Calculated properties

hexagonal AlN(11-22) surface (space group P63mc) (wurtzite structure, 18.4 Å slab, relaxed in the 1×1 cell, a corrugated cut whose sides interlock by 0.31 Å, with Al outermost on one side and N on the other, on the side cut with N outermost, for the Al atom 0.19 Å below the outermost atom) was studied in r²SCAN (remark: may depend on the slab's thickness), where its out-of-plane displacement Δz from the bulk site (positive outward) equals -0.21 Å, its displacement parallel to the surface from the ideal bulk site equals 0.21 Å, its QTAIM atomic charge equals 2.31 e, its d_min(Al-N) equals 1.784 Å and its magnetic moment on the atom equals 0.01 μ_B.
Within r²SCAN, the (0001) surface of IrAl3 (space group P63/mmc) (Na3As-type structure, 15.5 Å slab, relaxed in the 1×1 cell, cut between atomic planes 1.24 Å apart, with Al outermost on both sides, for the Ir atom 1.29 Å below the outermost atom) (remark: r2SCAN probably overstates the clean faces' magnetism; may depend on the slab's thickness) is found to have an out-of-plane displacement Δz from the bulk site (positive outward) of -0.05 Å, a displacement parallel to the surface from the ideal bulk site of 0.00 Å, a QTAIM atomic charge of -5.04 e, a d_min(Ir-Al) of 2.476 Å and a magnetic moment on the atom of 0.15 μ_B.
cubic CuPd(110) surface (space group Pm-3m) (16.9 Å slab, relaxed in the 1×1 cell, cut between atomic planes 2.11 Å apart, with Cu and Pd outermost on both sides, for the Cu atom 2.08 Å below the outermost atom) was studied in r²SCAN, where its out-of-plane displacement Δz from the bulk site (positive outward) equals 0.01 Å, its displacement parallel to the surface from the ideal bulk site equals 0.00 Å, its QTAIM atomic charge equals 0.28 e and its d_min(Cu-Pd) equals 2.561 Å.
Within r²SCAN, the (110) surface of SrTiO3 (space group Pm-3m) (cubic perovskite structure, 16.6 Å slab, relaxed in the 1×1 cell, a cut that shares one atomic plane's atoms between the two sides, with O outermost on both sides, for the Sr atom 1.04 Å below the outermost atom) (remark: in r2SCAN the structure is unstable, or nearly so, even before it's strained; may depend on the slab's thickness) is found to have an out-of-plane displacement Δz from the bulk site (positive outward) of 0.01 Å, a displacement parallel to the surface from the ideal bulk site of 0.03 Å, a QTAIM atomic charge of 1.62 e and a d_min(Sr-O) of 2.506 Å.
Within GGA-PBEsol, the B step (close-packed, with a triangular microfacet) on the (111) surface of Co (space group Fm-3m) (unreconstructed, one layer high, from the vicinal (775) surface with terraces 13.4 Å wide, for the Co atom with 7 neighbours within 2.94 Å) is found to have an outward relaxation perpendicular to the vicinal surface relative to the bulk-terminated position of -0.11 Å, an average change from bulk in the lengths of bonds to neighboring atoms of -2.1 %, a centre of gravity of the occupied d states referenced to the Fermi energy of -2.00 eV and a magnetic moment on the atom of 1.80 μ_B.
An open-type step running in the [11-2] direction on the (111) facet with titanium termination of cubic TiN (space group Fm-3m) (unreconstructed, one layer high, from the vicinal (243) surface with terraces 8.9 Å wide, second lowest-energy edge termination in PBEsol at midway chemical potentials, whose least coordinated atom is Ti with 2 neighbours, stoichiometric, mean over the Ti atoms with 3 neighbours within 2.53 Å) was studied in GGA-PBEsol, where its outward relaxation perpendicular to the vicinal surface relative to the bulk-terminated position equals -0.10 Å, its average change from bulk in the lengths of bonds to neighboring atoms equals -3.8 % and its centre of gravity of the occupied d states referenced to the Fermi energy equals -2.50 eV.
hexagonal Si(0001) surface (space group P63/mmc) (hexagonal-diamond structure, 19.0 Å slab, relaxed in the 1×1 cell, cut between atomic planes 2.37 Å apart, for the Si atom 0.71 Å below the outermost atom) was studied in r²SCAN (remark: may depend on the slab's thickness), where its out-of-plane displacement Δz from the bulk site (positive outward) equals 0.03 Å, its displacement parallel to the surface from the ideal bulk site equals 0.00 Å, its QTAIM atomic charge equals 0.15 e, its nearest-neighbour Si-Si distance equals 2.322 Å and its magnetic moment on the atom equals 0.00 μ_B.
cubic ZrN(111) surface (space group Fm-3m) (15.9 Å slab, relaxed in the 1×1 cell, cut between atomic planes 1.32 Å apart, with N outermost on one side and Zr on the other, on the side cut with N outermost, for the outermost N atom) was studied in r²SCAN (remark: r2SCAN probably overstates the clean faces' magnetism), where its out-of-plane displacement Δz from the bulk site (positive outward) equals -0.32 Å, its displacement parallel to the surface from the ideal bulk site equals 0.00 Å, its QTAIM atomic charge equals -1.58 e, its d_min(N-Zr) equals 2.021 Å and its magnetic moment on the atom equals 0.00 μ_B.
Within r²SCAN, tetragonal TiO2(111) surface (space group P42/mnm) (rutile-type structure, 15.3 Å slab, relaxed in the 1×1 cell, a corrugated cut whose sides interlock by 0.24 Å, with O outermost on both sides, on one of the slab's two faces, for the Ti atom 0.57 Å below the outermost atom) (remark: may depend on the slab's thickness; the clean faces are a reconstruction, which may need heat to form) is found to have an out-of-plane displacement Δz from the bulk site (positive outward) of 0.86 Å, a displacement parallel to the surface from the ideal bulk site of 1.94 Å, a QTAIM atomic charge of 2.24 e and a d_min(Ti-O) of 1.759 Å.
A kink in the [-111]-directed step bounding the (211) terrace of cubic W (space group Im-3m) (unreconstructed, from the vicinal (15 7 10) surface with kinks 8.2 Å apart and terraces 11.7 Å wide, for the W atom with 9 neighbours within 3.28 Å) was studied in GGA-PBEsol, where its outward relaxation perpendicular to the vicinal surface relative to the bulk-terminated position equals -0.12 Å, its average change from bulk in the lengths of bonds to neighboring atoms equals -1.9 % and its centre of gravity of the occupied d states referenced to the Fermi energy equals -2.37 eV.
A kink in a densely packed, square-faceted step of type A on the (111) facet of cubic Ni (space group Fm-3m) (unreconstructed, from the vicinal (659) surface with kinks 8.6 Å apart and terraces 8.1 Å wide, for the Ni atom with 6 neighbours within 2.94 Å) was studied in GGA-PBEsol, where its outward relaxation perpendicular to the vicinal surface relative to the bulk-terminated position equals -0.14 Å, its average change from bulk in the lengths of bonds to neighboring atoms equals -2.8 %, its centre of gravity of the occupied d states referenced to the Fermi energy equals -1.62 eV and its magnetic moment on the atom equals 0.77 μ_B.
The (111) surface of ZnSe (space group F-43m) (19.6 Å slab, relaxed in the 1×1 cell, cut between atomic planes 2.45 Å apart, with Zn outermost on one side and Se on the other, on the side cut with Zn outermost, for the Se atom 0.54 Å below the outermost atom) was studied in r²SCAN (remark: may depend on the slab's thickness), where its out-of-plane displacement Δz from the bulk site (positive outward) equals 0.14 Å, its displacement parallel to the surface from the ideal bulk site equals 0.00 Å, its QTAIM atomic charge equals -0.79 e and its d_min(Se-Zn) equals 2.377 Å.